First-principles data

| formula | space group | method | u$_{rms}$ of Li along c at 298 K [angstrom] | r.m.s. amplitude of thermal vibration of Li transverse to the c-axis at T = 298 K [angstrom] | u$_{rms}$ of Mn along c at 298 K [angstrom] | r.m.s. amplitude of thermal vibration of Mn transverse to the c-axis at T = 298 K [angstrom] | u$_{rms}$ of V along c at 298 K [angstrom] | r.m.s. amplitude of thermal vibration of V transverse to the c-axis at T = 298 K [angstrom] |
|---|---|---|---|---|---|---|---|---|
| LiMnVF6 | P321 | r2SCAN+U | 0.139 | 0.113 | 0.083 | 0.090 | 0.077 | 0.078 |